Computed values

## a-In-Ga-Zn-O (In:Ga:Zn = 1:3:6) containing an H_i defect, model 5 (154 atoms/cell)
DD-PBE0 results
remark: a learned potential made the glass; the activation energy is too high, to judge by measurements; the highest saddle's energy is only estimated
long-range migration barrier from the lowest-energy site, charge state +1: 1.37 eV

## amorphous In-Ga-Zn oxide (In:Ga:Zn = 1:1:2), O atom (of a hydroxyl; neighbours Zn at 1.89 Å (which has 4 O), Zn at 1.94 Å (4 O), In at 2.29 Å (6 O); H at 1.002 Å; 1.0 Å from the defect) at interstitial H (charge -1; as a hydroxyl; nearest metals Zn at 2.6 Å, Zn at 2.6 Å, Ga at 2.6 Å, Ga at 2.6 Å and In at 2.9 Å)
r2SCAN results
remark: not checked against measurements; a learned potential made the glass; metals trap two of the electrons, and in HSE06 such forms are almost never as stable as charge +1; includes a lasting rearrangement of the glass; without the cell's charged background, about 0.2 eV higher per unit of positive charge; with the core hole its sign may differ
initial-state contribution to the O 1s binding energy shift from the average over O atoms in the defect-free film: 0.63 eV
ΔEB(O 1s, initial state) with respect to the same site in the defect-free cell: 0.17 eV

## amorphous InGaZnO4 (cooled at 270 K/ps), Zn atom (bonded to 4 O at 1.92 to 2.02 Å) (the higher in coupling of 2 such), defect-free, quenched sample 1
r²SCAN with semicore states results
remark: such values missed their lab check; a learned potential made the glass
C_Q(⁶⁷Zn): 22.3 MHz

## otherwise H-covered Si0.25Ge0.75(001)-2×1, band of the rock of GeH3 bonded to Si (mixed with the motion of the slab's own bonds; 4 modes per cell) at the reacting site after the step Ge2H6(g) → GeH3* + GeH3* (at the two atoms of one dimer (bare Si and bare Si)), 2.5 nm² cell
PBEsol results
remark: the product may have lower forms
harmonic vibrational frequency (intensity-weighted average): 448 cm^-1

## gas-phase protolysis Ru(EtCp)(dmpd) + HI → Ru(EtCp)I + Hdmpd, Hdmpd: 2,4-dimethyl-1,3-pentadiene, dmpd: 2,4-dimethylpentadienyl
ωB97X-D3(BJ) results
ΔS of reaction at 1 bar and 298 K: 95.9 J/(mol K)
ZPE correction to ΔH_rxn: 7.4 kJ mol⁻¹

## two-atom system of uncharged Ar and Mn in free space, lowest of the calculated electronic states
scalar-relativistic r²SCAN results
energy separation of the two lowest-lying electronic configurations found at an internuclear distance of 1.3 Å: 0.30 eV
energy separation of the two lowest-lying electronic configurations found at an internuclear distance of 1.4 Å: 0.16 eV
energy separation of the two lowest-lying electronic configurations found at an internuclear distance of 1.5 Å: 0.03 eV
energy separation of the two lowest-lying electronic configurations found at an internuclear distance of 1.6 Å: 0.40 eV
energy separation of the two lowest-lying electronic configurations found at an internuclear distance of 1.8 Å: 0.89 eV
energy separation of the two lowest-lying electronic configurations found at an internuclear distance of 2 Å: 0.89 eV

## acid hydrolysis of the Si–N bond in the silicon nitride cluster model Si(NHSiH3)2(NH2)-NH2 by H3O⁺ in aqueous solution, 3 additional explicit water molecules, 1 M etchant, associative mechanism
r²SCAN-D4/SMD//B3LYP-D4 results
remark: this method missed its lab check
ΔG(separated reactants → reactant complex) at 25 °C: -18.6 kJ mol⁻¹
relative Gibbs energy of intermediate 1 (adduct, 25 °C, separated reactants = 0): -14.6 kJ mol⁻¹
relative Gibbs energy of the adduct INT2 (25 °C, separated reactants as zero): -14.6 kJ mol⁻¹
Gibbs free energy of TS3 (2 H transfers) relative to the separated reactants at 25 °C: -16.1 kJ mol⁻¹
relative Gibbs energy of intermediate 3 (adduct, 25 °C, separated reactants = 0): -58.8 kJ mol⁻¹
TS4 Gibbs energy ΔG referenced to the separate reactants at 25 °C (Si–N bond rupture): -43.0 kJ mol⁻¹

## CH2(ads) → CH(ads) + H(ads) on TiSi(210) (Si termination, b < c < a setting)
rev-vdW-DF2 results
stretched C-H bond length in the TS geometry (bond breaking): 1.65 Å
absolute value of the transition-state imaginary frequency, frozen slab: 1057 cm^-1
net QTAIM charge on the adsorbate in the transition state: -1.45 e
ZPE correction to the forward barrier: -0.14 eV

## MoBr3 adsorbate on Mo(321)
detailed balance with unit sticking on r²SCAN+rVV10//rev-vdW-DF2 results
remark: the same calculation in rev-vdW-DF2 missed its lab check on binding energies; some starts fell apart, so it may be short-lived
log10(kd/s⁻¹) for desorption at 200 °C: -45.5
log10(kd/s⁻¹) for desorption at 300 °C: -34.4
log10(kd/s⁻¹) for desorption at 400 °C: -26.7

## P-doped 2H-MoSe2 (P63/mmc) with 1.56% of Se sites substituted (5.0×10²⁰ cm⁻³), layered bulk, neutral dopants in a periodic supercell, undoped r2SCAN+rVV10 lattice parameters, without SOC
r²SCAN on r²SCAN+rVV10 geometries results
remark: the same calculation in HSE06 missed its lab check
calculated Δ(EC − EV) of the pristine host with the same density p of jellium-compensated holes: 0.007 eV

## non-crystalline Al2O3 with 7.2 surface OH groups per square nanometer, inhibitor layer of bis(dimethylamino)dimethylsilane (bound by SiMe2(NMe2)2 + H* → SiC4H12N* + C2H7N), 1.11 nm² periodic slab model
optB88-vdW//r²SCAN+rVV10 results
remark: r2SCAN+rVV10 missed its lab check on layers' densities and losses; one patch of a glass that a learned potential made; the full layer is bonded otherwise than a lone molecule; the slab has a lower form
saturation coverage, until sites run out or further molecules gain over 0.6 eV less than the first: 1.8 molecules per nm²

## rutile RuO2
optB88-vdW//rev-vdW-DF2 results
remark: not checked against measurements; open d shells are described poorly without a U
formation energy: -1.26 eV per atom
measured: formation enthalpy -305 kJ/mol (tetragonal, 298 K)

## gaseous AlHMe, name: hydrido(methyl)aluminium
B2GP-PLYP-D3(BJ)//ωB97X-D3(BJ) results
remark: not checked against measurements
ionization energy without geometry relaxation: 7.38 eV
vertical electron affinity (VEA): 0.50 eV
EA_adiab: 0.81 eV
anion VDE: 1.08 eV

## Si_Cu in a-Cu50Ta50, averaged over sites
r2SCAN results
remark: this method missed its lab check; a learned potential made the glass; only 2 sites gave a value; sites were chosen for an easy hop of the host's atom
excess activation energy of vacancy-mediated hopping over Cu's own (hop barrier difference less vacancy binding): -0.09 eV

## the gas-phase dissociation iPrNH2 → CH3CH(CH2)NH2 + H, parent molecule: isopropylamine
CCSD(T)//ωB97X-D3(BJ) results
remark: not checked against measurements
BDE at 0 K: 4.34 eV

## GaF3(01-12) at its fivefold site, reaction Ga* + 3 F* + CH4(g) → Ga vacancy + GaF2(CH3)(g) + HF(g) at a top Ga atom (originally bonded to 5 F), 2.01 nm² cell
HSE06-D3(BJ)//r²SCAN+rVV10 results
remark: r2SCAN+rVV10 missed its lab check on which materials etch
ΔE_overall per atom removed: 4.69 eV

## amorphous indium-gallium oxide (2:1 In:Ga), Ga atom (neighbours O at 1.81, 1.83, 1.85 and 1.88 Å; nearest metal In at 3.20 Å; 3.94 Å from the defect) at an O vacancy (charge +2; the missing O was bonded to 3 In and 1 Ga; nearest metals Ga at 2.1 Å, In at 2.4 Å, In at 2.6 Å, Ga at 3.2 Å and In at 3.3 Å)
r²SCAN ΔSCF results
remark: not checked against measurements; a learned potential made the glass; without the cell's charged background, about 0.2 eV higher per unit of positive charge
Ga 2p BE shift vs. mean Ga BE of the defect-free film: -0.16 eV

## BuSH adsorbed on Si(100)-(2×1), with one H on each dimer atom, coverage 0.85 per nm², intact
r²SCAN+rVV10 results
E_def,surf: 0.01 eV
adsorbate strain energy (distortion/interaction analysis): 0.00 eV
adsorbate-surface interaction energy relative to the deformed fragments: -0.37 eV
nonlocal correlation contribution to the adsorption energy (dispersion): -0.28 eV

## amorphous In-Ga-Zn oxide (In:Ga:Zn = 2:1:3), In atom (bonded to 5 O; to 6 O without the defect; 2.45 Å from the defect) at an O vacancy (charge +2; the missing O was bonded to 2 In, 1 Ga and 1 Zn; nearest metals In at 2.4 Å, In at 2.5 Å, Zn at 2.6 Å, Ga at 2.8 Å and Zn at 2.9 Å)
r2SCAN results
remark: not checked against measurements; a learned potential made the glass; without the cell's charged background, about 0.2 eV higher per unit of positive charge; with the core hole its sign may differ
initial-state contribution to the In 1s binding energy shift from the average over In atoms in the defect-free film: -0.09 eV
ΔEB(In 1s, initial state) with respect to the same site in the defect-free cell: 0.24 eV

## Ni2Si (#62), diffusion of interstitial O, highest saddle point for diffusion in the (001) plane, O coordinated by 1 Si and 2 Ni
r2SCAN results
lower local-mode energy ħω_⊥ of oxygen transverse to the path (frozen host): 62 meV
ħω of O (stiffer of two modes perpendicular to the path, fixed host): 84 meV

## Li2AuTl (#216), structure optimized with r2SCAN
PBEsol + Boltzmann transport with a constant mean free path results
remark: not checked against measurements; the lattice has imaginary phonons at 295 K in one or more functionals
transverse orbital magnetoresistance ratio averaged over three axes for field times mean free path of 100 T nm: 0.28 %
transverse orbital magnetoresistance ratio averaged over three axes for field times mean free path of 1000 T nm: 15 %
orbital contribution to the longitudinal magnetoresistance at Bλ = 100 T nm, averaged over x, y and z: 0.20 %
orbital contribution to the longitudinal magnetoresistance at Bλ = 1000 T nm, averaged over x, y and z: 9.8 %

## Ge–O bond cleavage in Ge(GeH3)3–OH (germanium cluster model) by HF in aqueous solution, 3 extra explicit H2O, [etchant] = 1 M, direct route, no adduct
LC-ωPBE-D3(BJ)/SMD//B3LYP-D4 results
remark: this method missed its lab check; the change with temperature is unreliable
log10 of the pseudo-first-order Eyring rate constant per bond in s⁻¹ at 80 °C and 1 mol/L etchant: 0.2

## non-crystalline Ta2O5 with 4.7 surface OH groups per square nanometer, reaction O-H* + MoO2Cl2 → O-MoO2Cl* + HCl at a full inhibitor layer of acetic acid (bound by AcOH + OH* → C2H3O2* + H2O; 3.9 per nm²), less one molecule per cell,, 1.27 nm² periodic slab model
r²SCAN+rVV10 results
remark: not checked against measurements; from a constrained structure, not a true saddle; one patch of a glass that a learned potential made; the slab has a lower form
apparent barrier (transition state vs. separated reactants): -0.53 eV
Ea from the adsorbed state: 1.29 eV
inhibitor-induced shift in transition-state energy (inhibited minus uninhibited surface, each at its best site): 0.72 eV

## BC adsorbed on Ir(111)
r²SCAN+rVV10//rev-vdW-DF2 results
remark: the same calculation in rev-vdW-DF2 missed its lab check
formation energy E_f with respect to gaseous BH3, CH4 and H2: 0.23 eV